- HfZrO2S2 (P4mm): HSE06 calculated least direct gap 1.77 eV
- CoAsO4 (P312): r2SCAN+U volume 9.7 Å³ per atom
- CrF4 (C2): r2SCAN+U formation energy -2.51 eV per atom; vs lab value: CrF4 (phase not stated): formation enthalpy -298 kcal/mol (298 K)
- Sr2C3ON4(CO3) (P1): r2SCAN+rVV10 formation energy -1.34 eV per atom
- VBr2 (P312): r2SCAN+U magnetic moment 0.33 μB per atom
- Li2BeGeO4 (Pc): r2SCAN formation energy -2.37 eV per atom
- SrBe2(PO4)2 (P-3): r2SCAN volume 11.7 Å³ per atom
- KHSO4 (P2_1/m): HSE06 calculated least direct gap 7.68 eV